{"compound": "orthorhombic Zn4PtO6", "space_group": "Immm", "system": "(112) facet", "method": "r2SCAN", "remark": "may be polar", "surface energy γ [J m⁻²]": 1.17}